Calculated properties

| crystal | symmetry | method | volumetric mass density [g/cm^3] | energy of cohesion [eV/atom] |
|---|---|---|---|---|
| tetragonal CdFe₂Se₄ | I-4 | r²SCAN+rVV10 | 5.13 | 3.57 |